Computed values

We ran rev-vdW-DF2 on the band of the rock of CH3 bonded to O (4 modes per cell) at the reacting site after the step O-H* + SiPh(OMe)3 → O-SiPh(OMe)2* + MeOH on amorphous SiO2 with 4.1 OH per nm² (1.5 nm² cell) (remark: not checked against measurements; one small patch, and a learned potential made the glass; the product may have lower forms) and found that its per-cell infrared absorption intensity for light polarized normal to the surface is 29 km/mol.
When the band of the bend of CH bonded to two C and Hf (mixed with the C-C stretch of CH bonded to two C and Hf; the 4th highest in wavenumber of 6 such; 2 modes per cell) at the reacting site after the step Si-H* + HfCp(NMe2)3 → Si-Hf(C5H5)(NMe2)2* + HNMe2 on H-saturated Si(100)-2×1 (two H per dimer, one on each Si) (1.2 nm² cell) is calculated with PBEsol (remark: not checked against measurements; the product may have lower forms), the per-cell infrared absorption intensity for light polarized normal to the surface is 8.6 km/mol.